First-principles data

gaseous Ru(CO)2⁺, doublet, cation of: dicarbonylruthenium by r2SCAN-D4//ωB97X-D3(BJ) -> electronic energy of the quartet relative to the doublet 0.52 eV
gaseous W(PF3)⁻, doublet, anion of: (trifluorophosphine)tungsten by r2SCAN-D4//ωB97X-D3(BJ) (remark: a ground state's spin is unsure) -> electronic energy of the quartet relative to the doublet 0.02 eV
gaseous Fe(CO)2⁻, doublet, anion of: dicarbonyliron by ωB97M-V//ωB97X-D3(BJ) (remark: the quartet is spin-contaminated, so the true gap may differ much; a ground state's spin is unsure; spin-contaminated) -> electronic energy of the quartet relative to the doublet 0.30 eV
gaseous RuI2(CO)⁺, doublet, cation of: carbonyldiiodoruthenium by B2GP-PLYP-D3(BJ)//ωB97X-D3(BJ) (remark: a ground state's spin is unsure) -> electronic energy of the quartet relative to the doublet 0.21 eV
gaseous OsMe4⁻, doublet, anion of: tetramethylosmium by ωB97M-V//ωB97X-D3(BJ) -> electronic energy of the quartet relative to the doublet 0.25 eV
gaseous Ni(OH)(acac)⁺, doublet, cation of: (acetylacetonato)(hydroxo)nickel by ωB97M-V//ωB97X-D3(BJ) (remark: a ground state's spin is unsure; spin-contaminated) -> electronic energy of the quartet relative to the doublet 0.03 eV
gaseous IrBr3⁻, doublet, anion of: iridium tribromide by B2GP-PLYP-D3(BJ)//ωB97X-D3(BJ) (remark: a ground state's spin is unsure) -> electronic energy of the quartet relative to the doublet 0.14 eV
gaseous TiFCl⁻, doublet, anion of: chlorofluorotitanium by r2SCAN-D4//ωB97X-D3(BJ) (remark: a ground state's spin is unsure) -> electronic energy of the quartet relative to the doublet -0.02 eV